Task: estimate the r²SCAN+rVV10 result for Cd1 Cl6 In1 Pu1 (P-31c, #163).
Answer: valence-band separation Ev1 − Ev2 within the VBM spin channel 0.00 eV and ΔE to VB top of opposite spin 0.69 eV